1. rhombohedral LaNaSSe [R3m, rhombohedral]: EV93 hole mass (harmonic mean over directions) 1.637 m_e
2. BiSbTe3 [Cm]: r²SCAN+D3(BJ) hole mass (harmonic mean over directions) 0.170 m_e, highest zone-centre vibration of the computed cell 162.5 cm⁻¹, energy of mixing from Bi2Te3 and Sb2Te3 in the R3m structure 0.878 meV/atom; vs experiment: BiSbTe3 (R-3m): hole mass 0.14 m_e (single crystal, cyclotron mass, p-type metallic sample, Shubnikov-de Haas oscillations)
3. rhombohedral AlB2GaN4 [R3m, rhombohedral]: mBEEF hole mass (harmonic mean over directions) 0.626 m_e
4. rhombohedral CdO6PbSb2 [R3, rhombohedral]: DFT (r2SCAN) (remark: doubtful) hole mass (harmonic mean over directions) 4.285 m_e
5. monoclinic GaN2Y [P2/m, monoclinic]: OFR2 hole mass (harmonic mean over directions) 0.356 m_e
6. orthorhombic MoN3Y [Ama2, orthorhombic]: AM05 hole mass (harmonic mean over directions) 0.816 m_e
7. triclinic Hg2SSe [P1, triclinic]: DFT (LDA) hole mass (harmonic mean over directions) 0.845 m_e
8. tetragonal BaGaScTe4 [P-42m, tetragonal]: DFT (PBEsol) hole mass (harmonic mean over directions) 0.505 m_e, shear modulus (Hill average) 9.61 GPa, Young's modulus (Hill average) 25.45 GPa, elastic constant C11 36.50 GPa, elastic constant C12 11.78 GPa